Computed values

AlN (wurtzite), Sc content 16.7% of all cation sites, Sc in alternate (0001) layers only (fully relaxed Al₄₀Sc₈N₄₈ supercell) was studied in HSE06 (remark: this method missed its lab check), where its calculated VBM–CBM gap (counting any defect levels) equals 5.03 eV.